LDA gives MgHg2S3 in Cm (Imm2 order) (remark: doubtful: it includes the strain energy of another functional's geometry) a total energy with respect to the Cc-ordered phase of -0.278 meV/atom.